{"compound": "orthorhombic TlCu2Bi", "space_group": "Pmmn", "method": "WC", "formation energy [eV per atom]": 0.2}
{"compound": "cubic Au3Rh", "space_group": "Pm-3m", "method": "HSE06", "formation energy [eV per atom]": 0.2}
{"compound": "tetragonal Hf2CN", "space_group": "I41/amd", "method": "r2SCAN", "resistivity from phonons at 300 K (in the basal plane) [μΩ cm]": 10.29, "resistivity from phonons at 300 K (along c) [μΩ cm]": 16.55, "electron-phonon coupling constant λ": 0.408, "electrons' mean free path at 300 K [nm]": 10.61}
{"compound": "orthorhombic FrCs3Br4", "space_group": "Cmmm", "method": "r2SCAN+D3(BJ)+SOC", "computed band gap [eV]": 4.6}
{"compound": "orthorhombic LaSCl", "space_group": "Pnma", "method": "DD-r2SCANH", "computed band gap [eV]": 3.2}
{"compound": "AuMgBi", "space_group": "F-43m", "system": "at 3 GPa", "method": "PBEsol", "volume [Å³ per atom]": 23}
{"compound": "orthorhombic CsNa2Bi", "space_group": "Pmmn", "method": "PET-OMAD-S (machine-learned potential)", "lowest optical phonon at the zone centre (negative if imaginary) [cm⁻¹]": 37.41}
{"compound": "hexagonal Nb2CdC", "space_group": "P63/mmc", "method": "PBEsol", "computed band gap [eV]": 0.0}
{"compound": "rhombohedral CsAgBr2", "space_group": "R-3m", "method": "PBEsol", "electron effective mass [electron masses]": 0.28}
{"compound": "orthorhombic TaPd2", "space_group": "Immm", "method": "PBEsol", "formation energy [eV per atom]": -0.5}
{"compound": "triclinic KGaSiSeS3", "space_group": "P1", "method": "HSE06", "volume [Å³ per atom]": 27}
{"compound": "MgLaCuGa2", "space_group": "I-4m2", "method": "MACE-MPA-0 (machine-learned potential)", "volume [Å³ per atom]": 21}